formula & space group & case & theory & remark & result & expt. \\
\hline
ordered Mg0.75Cd0.25B2 & P6/mmm & - & DFT (PBEsol) & - & elastic stiffness coefficient c33 274.2 GPa; elastic stiffness coefficient c44 50.83 GPa; maximum zone-centre phonon frequency ω_max of the modelled cell 752.6 cm^-1; formation energy referenced to the P6/mmm phases of MgB2 and CdB2 3.398 meV per atom; Poisson's ratio (Hill) 0.229; polycrystalline longitudinal sound velocity 8.710 km s⁻¹ & - \\
Ga2BNP2 & Cm & - & rVV10 & doubtful: it includes the strain energy of another functional's geometry & E_form -0.29 eV/atom & - \\
Al4GaN2P3 & I-4m2 & - & LC-ωPBE & - & calculated bandgap 5.18 eV & - \\
Rh & P6_3/mmc & +2% equibiaxial strain in (0001), other strain components zero & PET-OMat-S (machine-learned potential) & - & elastic strain energy 18.57 meV per atom; average of the two in-plane principal stresses (tension taken as positive) 10.07 GPa & - \\
Hf2Al2O7 & C2/m & - & r²SCAN+D3(BJ)-ATM & - & calculated bandgap 4.21 eV & - \\
ordered BeMgSe0.5Te1.5 & P-4m2 & - & DFT-LDA & - & E_form -0.61 eV/atom & - \\
ScGe2 & Cmcm & +1.2% uniaxial strain along [001] & PET-OMAD-S (machine-learned potential) & without LO-TO splitting & maximum zone-center phonon frequency (no LO-TO splitting) 266 cm^-1 & - \\
ordered Cd0.2Zn0.8Se0.4Te0.6 & R3m & -2% axial strain in the [1-100] direction & Stillinger-Weber (force field) & - & volume 26.8 Å³/atom & - \\
Sr6GeO8 & Fm-3m & - & DFT (PBEsol) & - & incompressibility 96 GPa & - \\
FeCaOS & Cmc2_1 & constrained to the CaCoOS lattice & HSE06 hybrid DFT & - & maximum local spin moment 3.254 Bohr magnetons & - \\
Mo6Ta & R-3m & under biaxial strain of +2% in the (0001) plane & OFR2 & - & density of states within about 0.2 eV of the Fermi energy 0.524 states/eV per atom; elastic strain energy 14.92 meV per atom; average of the two in-plane principal stresses (tension taken as positive) 7.802 GPa & - \\
Na3Sr3AsSb2 & P-62m & - & rVV10 & - & elastic Debye temperature θ_D 254.4 K & - \\
rutile IrO2 & - & [100]–[001] shear strain: +3.38% & HSE06 hybrid DFT & without LO-TO splitting & maximum zone-center phonon frequency (no LO-TO splitting) 770 cm^-1 & unstrained IrO2 (rutile, P42/mnm): highest zone-centre phonon 752 cm⁻¹ (A1g, highest of Raman-active modes only, Raman scattering) \\
AgPF6 & Fm-3m & - & DFT (PBEsol) & - & lowest ω_opt(Γ) (< 0 if imaginary) -51.10 cm^-1; average ε_∞ 1.939; mean long-wavelength refractive index 1.392; birefringence Δn (n_e − n_o) 0.000 & - \\
CdZr5 & P4/mmm & - & r2SCAN meta-GGA & - & density of states within about 0.2 eV of the Fermi energy 1.110 states/eV per atom; direction-averaged ω_p 3.923 eV; bare in-plane plasma frequency ω_p,ab 4.198 eV; direction-averaged resistivity scaling figure of merit (ρ_0λ) 12.73 10⁻¹⁶ Ω m²; basal-plane ρλ 10.64 10⁻¹⁶ Ω m²; bulk resistivity × MFP, c direction 21.00 10⁻¹⁶ Ω m² & - \\
Ag2Y & I4/mmm & - & r2SCAN meta-GGA & - & basal-plane ρλ 16.04 10⁻¹⁶ Ω m²; bulk resistivity × MFP, c direction 17.65 10⁻¹⁶ Ω m² & - \\